First-principles data

r²SCAN+rVV10 gives the band of the Si-O stretch of O bonded to Mo and Si (mixed with the Mo-O stretch of O bonded to Mo and Si; bend of OH bonded to Si; one mode per cell) at the reacting site after the step O-H* + MoO2Cl2 → O-MoO2Cl* + HCl on Si(100)-2×1 saturated with one OH and one H per dimer (OH groups aligned on one side of the row) (cell area 1.2 nm²) (remark: the product may have lower forms) a mean length of the bonds involved in the stretch of 1.683 Å, a Cartesian force constant of the bonded pair projected onto the bond axis of 17.4 eV/Å² and a band composition (share of the assigned motion) of 33 %.